| compound | symmetry | case | theory | result | observed |
|---|---|---|---|---|---|
| GeSi4C5 | I-4 | - | GFN1-xTB (tight binding) | atomic volume 11 Å³/atom | - |
| Al2NiCo | Pm | biaxial ε∥ = +1.6%, (001) plane | DFT-PBE | total magnetic moment per atom 0.1 μ_B/atom | - |
| Fe2O3 | R-3c | -4.5% biaxial strain in the (0001) plane | PBE+U | density of states within about 0.2 eV of the Fermi energy 0.617 states/eV per atom; spin polarization around the Fermi energy -21.21 %; largest local spin magnetic moment μ_spin 2.566 Bohr magnetons | unstrained Fe2O3 (α, corundum, R-3c): ordered moment = 5 μB (for Fe) |
| w-BN | P63mc | +2.4% biaxial strain in the (0001) plane, other dimensions held | DFT-PBE | calculated band gap Eg 5.4 eV | unstrained BN (hexagonal, P63/mmc): band gap = 6.4 eV (approximate) |